Within r2SCAN meta-GGA, a C dopant on an O site complexed with a C dopant on an O site in quartz (SiO2) (space group No. 154) (ground-state structure at each charge state q) (remark: depends on the cell's size; not checked against measurements) is found to have a relaxation volume ΔV_rel of the 0 charge state of -10.1 Å3, a rate of change of formation energy with (001) in-plane biaxial tensile strain at charge 0 of 67 meV/%, a lowest slope of formation energy vs. tensile strain among defect orientations, uniaxial stress along [100], charge 0 of -36 meV/% and a strain derivative of the defect formation energy for uniaxial stress along [100] (tensile strain positive), charge state 0, maximum over defect orientations of 82 meV/%. Within RPBE + harmonic transition-state theory on rescaled r2SCAN geometries and vibrations, migration of the N interstitial in WSi2 (space group No. 139) (along the fastest diffusion direction, in the (001) plane) (remark: not checked against measurements) is found to have a log₁₀[D(100 °C)/(m² s⁻¹)] of -18.1, a log₁₀[D(400 °C)/(m² s⁻¹)] of -13.0, a log₁₀[D(800 °C)/(m² s⁻¹)] of -10.7, an apparent activation energy of the diffusion coefficient at 400 °C of 0.83 eV and a log10 of the diffusion pre-exponential factor D0 (m²/s) at 400 °C of -6.8. the decomposition of surface-bound (CH3)3CNH2 to surface-bound CH3C(CH2)(CH3)NH2 and H on Ru(0001) with 2.9 coadsorbed PF3 per nm² (A = 1.02 nm²) was studied in optB88-vdW//rev-vdW-DF2 (remark: the same calculation in rev-vdW-DF2 missed its lab check on clean surfaces' barriers), where its activation energy (Ea) relative to the adsorbed reactant state equals 0.86 eV and its coverage-induced shift of the transition-state energy from its clean-surface value, both relative to the gas phase equals -0.17 eV. the C_O-H complex near the amorphous Al2O3/bixbyite In2O3(001) interface (in bixbyite In2O3, 2.5 Å from interface 1) was studied in HSE06 hybrid DFT (remark: one site in one model; the defect moves or rebonds away from this site; an unsure charge correction; the passivant doesn't stay bonded at the defect; includes a wider rearrangement of the stack; its depth differs with its charge; not checked against measurements), where its reaction energy ΔE for passivation with a reservoir of H2 molecules and the Fermi level in the middle of the bixbyite In2O3 band gap (exothermic if ΔE < 0) equals -2.47 eV. Within r2SCAN+rVV10, o-ZrO2 (Pca2₁, polar) ((101) film at -1% in-plane biaxial strain, single-domain switching, polar and nonpolar (spacer) layers trading places) (remark: not checked against measurements; another path to the same state is lower) is found to have an activation barrier for ferroelectric switching of 60.0 meV per formula unit. The W interstitial in GaAs (total magnetic moment 2 μB for q = +2 and 1 μB for q = +1) was studied in r2SCAN meta-GGA (remark: such values missed their lab check), where its relaxation energy in charge state +2, from the equilibrium geometry of charge state +1 equals 0.16 eV, its Huang–Rhys factor for lattice relaxation after the charge-state change +1 → +2, evaluated in charge state +2 equals 13, its energy of the effective phonon mode at charge +2, 1D configuration coordinate for the +2/+1 transition equals 11 meV, its relaxation energy in charge state +1, from the equilibrium geometry of charge state +2 equals 0.17 eV, its Huang–Rhys factor for lattice relaxation after the charge-state change +2 → +1, evaluated in charge state +1 equals 12 and its energy of the effective phonon mode at charge +1, 1D configuration coordinate for the +2/+1 transition equals 13 meV. An added N atom (bonded to 1 Ga at 1.94 Å, 2 Zn at 2.04 to 2.08 Å and 2 In at 2.13 to 2.42 Å; 6.3 Å into the amorphous InGaZn4O7 from the interface) at N on O's site with added H (charge 0; 6.8 Å into the amorphous InGaZn4O7 from the interface) in a stack of bilayer of a-Al2O3 on top of a-InGaZn4O7 was studied in HSE06 ΔSCF (remark: atoms' shifts narrowly missed their lab check; one small model of the interface; includes a wider rearrangement of the stack), where its N 1s core-level binding energy referenced to the a-InGaZn4O7 VBM (calibrated against one experimental line) equals 394.61 eV. A Zn dopant on a Ga site complexed with a Fe dopant on a Ga site in GaN (charge -1, spin 5/2, about Cs symmetry, nucleus: Ga with 4 N at 1.91 to 1.96 Å, 3.19 Å from the atom with the most spin, mean of 2 alike) was studied in DD-PBE0 on HSE06 geometries (remark: the isotropic part lacks core polarization), where its ⁶⁹Ga isotropic hyperfine coupling equals 6.57 MHz and its b(⁶⁹Ga) (axial hf term, A∥ = a + 2b) equals 0.91 MHz. Within r2SCAN+rVV10 on rescaled r2SCAN geometries, the C interstitial in Mo3Si (space group No. 223) (lowest-energy site, C coordinated by 1 Si and 1 Mo, C referenced to diamond) (remark: not checked against measurements) is found to have an energy of solution ΔE_sol (ZPE not included) of 3.64 eV. Within PBEsol on r2SCAN geometries, vacancy-mediated Pt diffusion in Ta2N (space group No. 162) (Ta-substitutional, in a pair with V_Ta, rich limits at Δμi = 0 or zero vacancy formation energy, whichever is reached first, without other compounds) (remark: the same calculation in r2SCAN missed its lab check; diffusion in real samples may be far faster) is found to have an activation energy for diffusion including vacancy formation in the tantalum-rich limit of 5.86 eV and an activation energy for diffusion including vacancy formation in the nitrogen-rich limit of 4.28 eV. Within optB86b-vdW on r2SCAN geometries, the Li interstitial in ZrSi2 (space group No. 63) (remark: not checked against measurements) is found to have a heat of solution of Li from bulk lithium of 0.86 eV. RhCl(CO)2 adsorbed on H-precovered Rh(211) with 11.2 H atoms per nm² (A = 1.07 nm²) was studied in RPBE//rev-vdW-DF2 (remark: the same calculation in rev-vdW-DF2 missed its lab check on clean surfaces; an adsorbed state may be short-lived; it may split as it lands), where its E_ads − E_ads(clean surface), positive if weaker equals 0.67 eV. Within DD-PBE0 on r2SCAN geometries, an W atom inserted into amorphous HfO2 (+3 charge state, Fermi level at the middle of the gap, averaged over supercells using the most stable site in each) (remark: not checked against measurements; a learned potential made the glass) is found to have a solution energy with a gas-phase W atom as reference of -6.10 eV. Within HSE06 hybrid DFT, an In atom (bonded to 4 O at 2.06 to 2.35 Å and 1 In at 2.82 Å; 2.0 Å from the defect's centre; 3.8 Å into the amorphous In3GaZn2O8 from the interface) at an O vacancy (charge 0; 4.0 Å into the amorphous In3GaZn2O8 from the interface) in a stack of amorphous HfO2 on amorphous In3GaZn2O8 (remark: one small model of the interface; includes a wider rearrangement of the stack; atoms move off their sites; the defect has rebonded away from its first site) is found to have a ground-state intrinsic atomic orbital charge q_IAO of In of 0.89 e. A Zn atom (bonded to 5 O; to 4 O without the defect; 2.41 Å from the defect) at interstitial H (charge +1; as a hydroxyl; nearest metals Zn at 2.4 Å, Zn at 2.4 Å, Zn at 2.5 Å, Zn at 2.8 Å and Zn at 2.8 Å) in amorphous In-Zn oxide (In:Zn = 1:5) was studied in LAK on r2SCAN geometries (remark: such values missed their lab check; a learned potential made the glass), where its zinc-67 quadrupolar coupling C_Q equals -12.0 MHz. The reaction Ni(Me2amd)2* → Ni vacancy + Ni(Me2amd)2(g) (Me2amd = N,N'-dimethylacetamidinate) at a top Ni atom (originally bonded to 5 F) on NiF2(110) (cell area 1.20 nm²) was studied in HSE06-D3(BJ)//r2SCAN+rVV10 (remark: not checked against measurements; crowded by its periodic images), where its desorption energy (E_des) of the etch product equals 3.99 eV. Within HSE06 hybrid DFT, a Si vacancy near the interface of Al2O3 on Si(001) (4.6 Å into the Si from interface 1, the upper (001) face of Si against Al2O3, at a site bonded to 4 Si) (remark: one site in one model; a nearby site is lower; a lower state of another sort isn't counted; includes a wider rearrangement of the stack; not converged with the cell's size; this method missed its lab check) is found to have an effective electron correlation energy, U_eff, of the defect in charge state +1 of 0.07 eV and an effective electron correlation energy, U_eff, of the defect in charge state 0 of 1.23 eV. Within DFT (PBEsol), ZrO2:(Zn,W) in the polar Pca2₁ phase, on 6.25% and 6.25% of cation sites respectively (0 GPa, Zr28Zn2W2O64 quasirandom supercell, single configuration, single domain, 1-axis on the long axis, 3-axis on the polarization vector as defined from cubic fluorite) (remark: not checked against measurements) is found to have an elastic tensor component C44 of 73 GPa, an elastic tensor component C55 of 72 GPa and an elastic tensor component C66 of 97 GPa. The Zn interstitial in β-Si3N4 (space group No. 176) (defect charge q = 0, orientation-averaged) was studied in PBEsol (partly with r2SCAN force constants) + T-matrix and Boltzmann transport (remark: the same calculation in r2SCAN missed its lab check; this method makes the pure crystal's conductivity far too high; rough, as an atom is too loosely held to be harmonic), where its phonon thermal conductivity at 300 K and a defect density of 1 × 10¹⁷ cm⁻³ equals 163 W m⁻¹ K⁻¹, its lattice thermal conductivity (LTC) with 1 × 10^18 defects/cm^3 at T = 300 K equals 161 W m⁻¹ K⁻¹, its phononic thermal conductivity at 300 K with 1 × 10¹⁹ defects per cubic centimetre equals 148 W m⁻¹ K⁻¹, its kph (300 K, defect conc. 1e20 cm⁻³) equals 95.0 W m⁻¹ K⁻¹ and its κph (T = 300 K, n_def = 1 × 10²¹ cm⁻³) equals 35.5 W m⁻¹ K⁻¹. Within r2SCAN meta-GGA, an O atom (bonded to 2 Ga and 1 Zn at 1.86 to 1.87 Å) in amorphous Ga-Zn mixed oxide with a molar Ga-to-Zn ratio of 1:1 (quenched sample no. 6, free of defects) (remark: such values missed their lab check; a learned potential made the glass) is found to have a ¹⁷O quadrupole coupling C_Q (eQV_zz/h) of 5.21 MHz and a quadrupole asymmetry parameter η of 0.64. A surface Si atom (bonded to 4 Ti and Si, and to Ti of the adsorbate; 0.1 Å above the adsorbate-free surface's top heavy atom) beside reacted TiCp(NMe2)3 (split into C6H18N3Ti (on Si and Ti) and C5H5 (on Ti)) on pristine (001) facet of C54-type TiSi2 (coverage 0.64 × 10¹⁴ cm⁻²) was studied in r2SCAN ΔSCF on r2SCAN+rVV10 geometries (remark: its lab check passed, but had no case like this; the thin slab distorts; the surface is metastable, as it has a lower form; other products may be lower), where its Si 2p3/2 core-level binding energy (CLBE, Fermi-level reference, aligned to one measured peak) equals 99.01 eV, its EB(Si 2p3/2) − EB(substrate Si 2p3/2) equals 0.03 eV, its initial-state Si 2p3/2 chemical shift referenced to the substrate signal equals 0.13 eV and its final-state (screening) contribution to the Si 2p3/2 binding energy shift from the substrate line equals -0.10 eV. A Ga atom (bonded to 5 O; 2.39 Å from the defect) at interstitial H (charge +1; as a hydroxyl; nearest metals Ga at 2.4 Å, In at 2.5 Å, Zn at 2.6 Å, Zn at 2.7 Å and In at 3.2 Å) in a-In–Ga–Zn–O with cation ratio In:Ga:Zn = 2:1:3 was studied in HSE06 on r2SCAN geometries (remark: such values missed their lab check; a learned potential made the glass; includes a lasting rearrangement of the glass), where its ⁷¹Ga quadrupole coupling constant (C_Q) equals -10.0 MHz. An O atom (bonded to 2 In and 2 Zn; 2.76 Å from the defect) at an O vacancy (charge 0; the missing O was bonded to 2 In and 2 Zn; nearest metals In at 1.9 Å, In at 1.9 Å, Zn at 2.2 Å, Zn at 2.3 Å and Ga at 3.4 Å) in amorphous InGaZnO4 generated with a cooling rate of 3 K/ps was studied in r2SCAN meta-GGA (remark: not checked against measurements; a learned potential made the glass; with the core hole its sign may differ), where its ΔEB(O 1s, initial state) with respect to the pristine-film O average equals 0.35 eV and its initial-state O 1s core-level binding energy shift relative to the same atom in the defect-free structure equals 0.27 eV. the reaction Al(CH3CH(CH2)CH3)3Cl* + Cu* → Al(CH3CH(CH2)CH3)2Cl* + Cu(CH3CH(CH2)CH3)* on Al/Cu-terminated η2-CuAl(001) (axes b < c < a) was studied in harmonic transition-state theory on r2SCAN+rVV10//rev-vdW-DF2 (remark: the same calculation in rev-vdW-DF2 missed its lab check on barriers; only an estimate, as no saddle converged), where its log₁₀(k1/s⁻¹), forward step, per site with θ = 1 for each adsorbed reactant, T = 200 °C equals 7.0, its log₁₀(k1/s⁻¹), forward step, per site with θ = 1 for each adsorbed reactant, T = 300 °C equals 8.1, its log₁₀(k1/s⁻¹), forward step, per site with θ = 1 for each adsorbed reactant, T = 400 °C equals 8.9 and its log10 kb (s⁻¹ per site, unit coverages) at 300 °C equals -1.7.